At the DFT (PBEsol) level, the (010) facet of CoCu2Al4 (space group #8) (slab thickness = 5.5 Å) shows a mean distance to the nearest neighbour of 2.419 Å, a distance between the film's outermost nuclei of 4.200 Å and a shortest distance between two atoms of 2.325 Å. According to HISS, GaSe (space group #8) has a calculated band gap of 2.16 eV. Experiment gives GaSe (layered) a band gap of 2.05 eV. According to DFT (PBEsol), the (001) facet of InP (space group #136) (slab thickness = 18.7 Å) has a surface energy of 0.66 J/m². Measurements on InP (F-43m) find a surface energy of 0.86 J/m² (single crystal, (110) face, indentation bend fracture). At the r2SCAN meta-GGA level, the (110) facet of TiTa2 (space group #139) (slab thickness = 11.6 Å) shows a density of states within about 0.2 eV of the Fermi level of 1.530 states/eV per atom. At the PET-OMAD-S (machine-learned potential) level, Sc4AsSe4 (space group #87) shows a formation energy of -1.62 eV per atom. At the HSE06 hybrid DFT level, the (010) facet of CdZn3Te4 (space group #8) (slab thickness = 4.4 Å) shows a calculated band gap of 3.08 eV. At the optB88-vdW level, Rh substituting for S (site 2 of 3) in TiS3 (space group P21/m) (1 in 24) shows a net spin moment of the cell of 1.003 μB and a largest spin moment on one atom of 0.542 μB. At the DFT (PBEsol) level, the (010) facet of Hf2N (space group #58) (slab thickness = 10.9 Å) shows a work function of 3.59 eV.